Task: estimate the DSH result for a neutral Ge vacancy in monoclinic gadolinium pyrogermanate (Gd2Ge2O7) (C2/m, #12) (33 atoms per supercell) (remark: doubtful).
Answer: calculated largest gap near E_F 4.904 eV